Simulation summary

Calculations on AlBAs2 (space group P-3m1) with vdW-DF yield a volume of 21 Å³/atom.
With PBE+D3(BJ), we obtain for MoReSSe3 (space group P3m1, trigonal) a density of 8.065 g/cm³, a mean distance to the nearest neighbour of 2.479 Å, a lattice constant a of 3.243 Å, a lattice constant c of 12.46 Å and a mean distance from the Mo site to its 6 nearest neighbours of 2.523 Å.